First-principles data

Ba2Sm2Fe4O11 (space group Cmmm) by r²SCAN+U shifted to the HSE06 gap → refractive index n along [100] at λ = 589 nm 2.28, b-axis refractive index at 589 nm 2.27, refractive index n_c at 589 nm 2.30
MgV4O8 (space group C2) by r²SCAN+U shifted to the HSE06 gap → refractive index (589 nm, 19° from c) 2.58, principal refractive index at 589 nm (25° from a) 3.12, b-axis refractive index at 589 nm 3.30
Rb3CuO3 (space group P-1) by r²SCAN shifted to the HSE06 gap → principal refractive index at 589 nm (39° from a) 1.73, refractive index at 589 nm approximately along c* 2.07, RI at 589 nm (vibration direction 42° from b) 2.45
CsPt(HF2)F4 (space group C2) by r²SCAN shifted to the HSE06 gap → b-axis refractive index at 589 nm 1.54, principal refractive index at 589 nm (15° from a) 1.56, refractive index (589 nm, 40° from c) 1.60
kalsilite-type KFeSiO4 by r²SCAN+U shifted to the HSE06 gap → n_o(589 nm) 1.68, refractive index n_c at 589 nm 1.69
Sr2LaSbO6 (space group P21/c) by r²SCAN shifted to the HSE06 gap → refractive index at 589 nm approximately along c* 1.90, b-axis refractive index at 589 nm 1.92, principal refractive index at 589 nm (9° from a) 1.92
K2CdNp3O12 (space group C2/m) by r²SCAN shifted to the HSE06 gap → principal refractive index at 589 nm (11° from a) 1.96, b-axis refractive index at 589 nm 2.04, refractive index (589 nm, 43° from c) 2.05
PaOSI (space group R3m) by r²SCAN shifted to the HSE06 gap + SOC → n_o(589 nm) 3.30, refractive index n_c at 589 nm 3.09
Y3AmV4O16 (space group C222) by r²SCAN shifted to the HSE06 gap → refractive index n along [100] at λ = 589 nm 2.13, b-axis refractive index at 589 nm 1.97, refractive index n_c at 589 nm 1.97
Ba3Cr2PuO9 (space group P-3m1) by r²SCAN+U shifted to the HSE06 gap → n_o(589 nm) 2.53, refractive index n_c at 589 nm 2.68
FrH2AsO4 (space group Fdd2) by r²SCAN shifted to the HSE06 gap → refractive index n along [100] at λ = 589 nm 1.60, b-axis refractive index at 589 nm 1.64, refractive index n_c at 589 nm 1.59
ZnSiF6·6H2O (space group R-3) by r²SCAN+rVV10 shifted to the HSE06 gap → n_o(589 nm) 1.41, refractive index n_c at 589 nm 1.42; vs lab value: refractive index 1.3824 (trigonal, I6_1 type, at 589 nm, in the basal plane), refractive index 1.3956 (trigonal, I6_1 type, at 589 nm, along c)